With r²SCAN, we obtain for Mg at the Rh/TaN coincidence phase boundary, (111) plane of Rh against the Ta-terminated (0001) plane of WC-type TaN (1 solute per 1.00 nm², 16:13 surface unit cell match, twist angle 13.9°, TaN strain 1.5% and 1.5%) (remark: not checked against measurements; an idealized interface, with no sites tried inside the TaN; the host has moments that may be an artifact; the conductor would break within itself first) a free-surface segregation energy from a substitutional site in bulk Rh (negative if bound) (solute on the TaN fracture surface) of 0.03 eV.